## nitrogen substituting for oxygen in amorphous InGaZnO4 generated with a cooling rate of 3 K/ps, at an O site originally bonded to Ga at 1.84 Å, Ga at 1.86 Å, In at 2.20 Å
r²SCAN results
remark: a learned potential made the glass; not checked against measurements, and a related check on crystals missed; one site in one model
reaction energy of filling the O vacancy (negative if favourable) (from ½N2, charge 0 when empty and -1 when filled, Fermi level at the conduction band minimum): -0.80 eV
reaction energy of filling the O vacancy (negative if favourable) (from ½N2, charge +2 when empty and -1 when filled, Fermi level at the conduction band minimum): -2.03 eV